First-principles data

gaseous Ni(PF3) (name: (trifluorophosphine)nickel) was studied in binary-encounter-Bethe (BEB) theory on G0W0 levels//ωB97X-D3(BJ) (remark: not checked against measurements), where its total electron-impact ionization cross section at 50 eV equals 9.69 Å², its total electron-impact ionization cross section at 70 eV equals 11.0 Å², its total electron-impact ionization cross section at 100 eV equals 11.6 Å², its total electron-impact ionization cross section at 200 eV equals 10.7 Å², its total electron-impact ionization cross section at 500 eV equals 7.36 Å² and its total electron-impact ionization cross section at 1000 eV equals 4.79 Å². Within optB86b-vdW on r²SCAN geometries, vacancy-assisted Sn migration in ruthenium monosilicide (RuSi) (#221) (starting from Sn_Ru + V_Ru, lowest-energy pair with Sn moved to the Si site) (remark: not checked against measurements; may not be converged with the cell's size; the host rearranges differently round the pair and the lone vacancy) is found to have a solute-vacancy binding energy (positive if they attract) of 0.55 eV. An In atom (with a share of the trapped electrons; neighbours O at 2.21, 2.26, 2.34 and 2.54 Å; nearest metal Ga at 3.19 Å; 1.75 Å from the defect) at an O vacancy (charge 0; the missing O was bonded to 1 In, 1 Ga and 1 Zn; nearest metals In at 1.8 Å, Ga at 2.5 Å, Zn at 2.6 Å, Zn at 2.7 Å and In at 3.3 Å) in a-In–Ga–Zn–O with cation ratio In:Ga:Zn = 3:2:1 was studied in HSE06 on r²SCAN geometries (remark: such values missed their lab check, which had only other elements; a learned potential made the glass; it may ionize in a larger cell), where its quadrupole coupling C_Q of ¹¹⁵In equals -256 MHz and its field-gradient asymmetry η equals 0.43. Within r²SCAN+rVV10, the band of the N-C stretch of CH3 bonded to N (mixed with the N-C stretch of CH2 bonded to C and N; the highest in wavenumber of 3 such; one mode per cell) at the reacting site after the step O-H* + Hf(NEtMe)4 → O-Hf(NEtMe)3* + HNEtMe on amorphous SiO2 surface with 4.1 OH groups per nm² (slab model with a cell area of 1.5 nm²) (remark: such values missed their lab check in r2SCAN+rVV10; one small patch, and a learned potential made the glass; the product may have lower forms) is found to have a harmonic wavenumber of 1177 cm-1.